First-principles data

crystal	space group	system	method	remark	result
tetragonal CaRu2P2	#139	Sr(Ca) defect, 1 in 5	DFT-PBEsol	-	substitution energy 0.30 eV
tetragonal Nb5W3(110) slab	#123	11.4 Å film	MS-B86bl	-	density of states within about 0.2 eV of the Fermi level 0.948 states/eV per atom
InNiBi	F-43m	-	DFT (LDA)	-	density of states within about 0.2 eV of the Fermi level 0.407 states/eV per atom; mean Fermi velocity 7.772 10⁵ m/s; shear modulus (Hill average) 32.74 GPa; Young's modulus (Hill average) 88.22 GPa; elastic constant C11 163.6 GPa; elastic constant C12 62.49 GPa
tetragonal Zr3RuFe2	#123	-	DFT-HSE06	-	density of states within about 0.2 eV of the Fermi level 0.456 states/eV per atom; spin polarisation near the Fermi level -14.20 %; largest spin moment on one atom 2.253 μB
RuB2	Pmmn	(100) surface, 5.7 Å film	DFT-HSE06	-	work function 5.16 eV
Zn2SiO4	I-42d	Pt substituting for Zn, 1 in 8	DFT-PBEsol	-	substitution energy 5.47 eV
Ag2ZrCl6	R-3	(0001) surface, 11.7 Å film	DFT-HSE06	-	ionization energy 8.06 eV
tetragonal SrAuZn3	#107	neutral Va(Au) defect, 25-atom cell, from the pure elements	r²SCAN+SOC	-	formation energy 1.64 eV
rhombohedral Sc2AsTe	#166	Br(Te) defect, 1 in 7	DFT (LDA)	doubtful: it includes the strain energy of another functional's geometry	substitution energy -0.26 eV
Ag4Al3	R3m	-	DFT (LDA)	doubtful	density of states within about 0.2 eV of the Fermi level 0.346 states/eV per atom
orthorhombic SiTe	#36	freestanding sheet, 1 layer	r²SCAN+D4	-	electron affinity 3.86 eV
orthorhombic Sc3RhCo2Ge3(010) slab	#38	16.6 Å film	HISS	-	calculated band gap 0.00 eV
tetragonal DyTi2Ga4	#139	-	EV93	-	net magnetic moment 0.64 μB/atom
orthorhombic Tl2PdClBr3	#38	neutral Va(Tl) defect, 28-atom cell, from the pure elements	DFT-PBEsol	-	formation energy 1.93 eV
tetragonal Mo4Al3	#139	W(Mo) defect (next to 6 Al and 8 Mo), 1 in 20	SG4	-	density of states within about 0.4 eV of the Fermi level 0.535 states/eV per atom
Hf3SnO8	P2	P substituting for O (site 1 of 4), 1 in 16	DFT-HSE06	doubtful	substitution energy 8.75 eV